Simulation summary

HSE predicts that SrCaIn2Al2TeSe7 (No. 1) has a mixing energy relative to SrCaIn2Al2Te8 and SrCaIn2Al2Se8 in the P422 structure of 7.984 meV/atom.
r²SCAN predicts that Zn replacing Ga (site 4 of 9) in Ir2Ga9 intermetallic (No. 7) (substituted fraction x = 1/36) has a density of electronic states g(E) within roughly 0.4 eV on either side of the Fermi level of 0.205 states/eV per atom.